Calculated properties

| formula | case | functional | remark | Φ_bare [eV] |
|---|---|---|---|---|
| bare Ir(111) surface | ordered monolayer of the phosphonic acid C6H2F5O3P (R-PO(OH)2 → RPO3H* + ½ H2, R = pentafluorophenyl), 2.62 molecules per nm², 1 per cell | rev-vdW-DF2 | not checked against measurements | 5.78 |